Calculated properties

When Sr23Ba6 (Fm-3m, #225) is calculated with r2SCAN, the smallest strontium–strontium separation d_min is 3.95 Å and the NN Ba–Sr separation is 4.69 Å.
We ran HSE06 on BaLi2Cs2Br6 (C2/m, #12) and found that its computed band gap E_g is 5.48 eV.
When C14H10ClN3S (P-1, #2) is calculated with r2SCAN+rVV10, the effective hole mass along a direction 22° from the a axis is 9.7 m₀ and the hole mass 11° off [110] is 40 m₀.
We ran r2SCAN+U+rVV10 shifted to the HSE06 gap on CoNi5Br12 (C2/m, #12) and found that its n(0) is 2.07, its clamped-ion dielectric permittivity ε(∞) is 4.30, its refractive index at 589 nm is 2.15, its zero-frequency electronic birefringence Δn(0) is 0.073, its birefringence value (Δn) at λ = 589 nm is 0.084 and its Abbe value is 19.
We ran r2SCAN+U on CoMgF6 (P-31c, #163) and found that its n-type DOS effective mass is 15 m₀, its N_c at room temperature is 1.5e+21 per cm³, its CB1–CB2 separation within the CBM spin channel is 0.00 eV, its hole effective mass m_h* is 5.0 m₀, its hole DOS mass m_dh is 8.5 m₀ and its effective density of states at the valence band edge at room temperature is 6.2e+20 per cm³.
When CdTl2KCl5 (Immm, #71) is calculated with HSE06, the computed band gap E_g is 4.05 eV.
When PtLa2BaTe5 (P4/mbm, #127) is calculated with r2SCAN+rVV10, the electron effective mass in the ab plane is 0.40 m₀ and the electron effective mass along [001] is 0.54 m₀.
When InLa3Se2 (Immm, #71) is calculated with HSE06, the computed band gap E_g is 0.00 eV.
We ran r2SCAN on Sn2In3Fe2Hf4 (P2/m, #10) and found that its DOS at E_F is 0.33 per eV per atom.
We ran HSE06 on Fe2MgCl8 (C2/m, #12) and found that its computed band gap E_g is 3.45 eV.
We ran r2SCAN on Pt2CaBa2 (Immm, #71) and found that its Ca NQCC (absolute value) is 6.15 MHz and its position of the highest-frequency peak in the calcium NQR spectrum is 1.31 MHz.
We ran r2SCAN on SrCu6As4 (I4/mmm) and found that its Cu 3d orbital occupancy per atom is 9.7, its copper 3d band centre (filled states only, Fermi level at zero) is -3.07 eV, its As 4s orbital occupancy per atom is 1.7, its arsenic 4s band centre (filled states only, Fermi level at zero) is -11.73 eV, its As 4p orbital occupancy per atom is 4.2 and its arsenic 4p band centre (filled states only, Fermi level at zero) is -3.93 eV.
When PbK6O5 (I4mm, #107) is calculated with r2SCAN, the E_g (r2SCAN, no SOC) is 1.94 eV.
When InMgBaGe2 (I-4m2, #119) is calculated with r2SCAN, the Ba 5p orbital occupancy per atom is 6.0, the barium 5p band centre (filled states only, Fermi level at zero) is -13.83 eV, the In 5s orbital occupancy per atom is 1.2, the indium 5s band centre (filled states only, Fermi level at zero) is -6.13 eV, the In 5p orbital occupancy per atom is 2.3 and the indium 5p band centre (filled states only, Fermi level at zero) is -3.70 eV.
When CaNi5Ga7 (Imm2) is calculated with r2SCAN, the ρλ along the worst axis is 19.1 ×10⁻¹⁶ Ω m².
We ran r2SCAN on NaAlTaP3O12 (R3c, #161) and found that its principal component of the electric field gradient at the phosphorus site is -3.64 ×10²¹ V/m² and its EFG asymmetry parameter η at the P site is 0.50.
When Ag2YLaAs4 (P4mm, #99) is calculated with r2SCAN, the CIE 1976 lightness is 71, the a* value is 1, the CIE b* is 2 and the CIELAB chroma is 2.
When Ra2TeSe2 (I4/mmm, #139) is calculated with r2SCAN+rVV10, the computed direct band gap with SOC is 1.95 eV.
When NiIrS4 (P21/c) is calculated with r2SCAN, the slope of ln(magnetic moment) vs. ln(volume) is 1.47 and the hydrostatic bulk modulus is 120 GPa.
When C14H18CuMo4N10O13 (P-1, #2) is calculated with r2SCAN+rVV10, the elastic stiffness constant C24 is 5.4 GPa, the elastic stiffness constant C25 is 1.6 GPa, the elastic stiffness constant C26 is 6.2 GPa, the elastic stiffness constant C34 is 4.4 GPa, the elastic stiffness constant C35 is 8.2 GPa and the elastic stiffness constant C36 is -0.4 GPa.
We ran r2SCAN+U shifted to the HSE06 gap on CrDyO4 (I4_122, #98) and found that its n(0) is 2.16, its clamped-ion dielectric permittivity ε(∞) is 4.65, its refractive index at 589 nm is 2.50, its zero-frequency electronic birefringence Δn(0) is 0.178, its birefringence value (Δn) at λ = 589 nm is 0.161 and its optical absorption edge at 1 μm⁻¹ (direct transitions only) is 2.32 eV.
We ran r2SCAN shifted to the HSE06 gap on ScAg5F8 (C2, #5) and found that its optical absorption edge at 1 μm⁻¹ (direct transitions only) is 3.25 eV, its computed blueshift of the absorption onset from the bandgap is 0.45 eV, its optical absorption edge at 10 μm⁻¹ (direct transitions only) is 5.40 eV, its 589 nm absorption coefficient due to k-conserving transitions is 0.00 per μm and its maximum theoretical PV efficiency for a 0.5-micrometer-thick absorber (direct absorption only) is 2.8 %.
When Sr6Zn5In (Cmmm) is calculated with r2SCAN, the cell volume per atom is 30.1 Å^3/atom.
We ran r2SCAN on PdMgSr (P4/nmm, #129) and found that its Im ε_inter at ħω = 3 eV is 6.8 and its Im ε_inter at ħω = 5 eV is 2.6.